Calculated properties

trigonal LiAlVF6 (P312) / r2SCAN+U / E_f: -3.4 eV atom⁻¹
trigonal CdNi2F9 (P3) / r2SCAN+U / E_f: -1.8 eV atom⁻¹
LiV(PO4)(OH) (P-1) / DFT-r2SCAN / E_f: -2.3 eV atom⁻¹
rhombohedral YBe3As3 (R-3) / DFT-r2SCAN / E_f: -0.7 eV atom⁻¹
Na2PO3 (C2/m) / DFT-r2SCAN / E_f: -2.3 eV atom⁻¹
rhombohedral Ba2NiTaO6 (R-3m) / r2SCAN+U / E_f: -2.8 eV atom⁻¹
monoclinic YSb2O4Cl (P21/c) / DFT-PBE / E_f: -2.0 eV atom⁻¹
LiPO2F2 (C2/m) / rev-vdW-DF2 / E_f: -2.6 eV atom⁻¹